DFT results

amorphous phase of InGaZnO4 (3 K/ps quench), O atom (bonded to 1 In, 1 Ga and 1 Zn; 2.47 Å from the defect) at interstitial H (charge -1; as H on metal; nearest metals Zn at 1.7 Å, In at 2.0 Å, Ga at 2.4 Å, Zn at 3.0 Å and Ga at 3.1 Å)
functional: r2SCAN
remark: not checked against measurements; a learned potential made the glass; usually not the lowest form at this charge; without the cell's charged background, about 0.2 eV higher per unit of positive charge; with the core hole its sign may differ
initial-state O 1s binding-energy shift (relative to its element's mean in the defect-free film): -0.56 eV
initial-state O 1s binding-energy shift (relative to the same atom without the defect): -0.54 eV

amorphous 1:1:4 indium-gallium-zinc oxide, O atom (bonded to 1 Ga and 3 Zn; 2.79 Å from the defect) at an O vacancy holding one H (charge -1; as H on metal; the missing O was bonded to 4 Zn; nearest metals Zn at 1.1 Å, Zn at 1.6 Å, Zn at 2.2 Å, Zn at 3.2 Å and Zn at 3.3 Å)
functional: r2SCAN
remark: not checked against measurements; a learned potential made the glass; metals trap two of the electrons, and in HSE06 such forms are almost never as stable as charge +1; includes a lasting rearrangement of the glass; without the cell's charged background, about 0.2 eV higher per unit of positive charge; with the core hole its sign may differ
initial-state O 1s binding-energy shift (relative to its element's mean in the defect-free film): 0.31 eV
initial-state O 1s binding-energy shift (relative to the same atom without the defect): 0.33 eV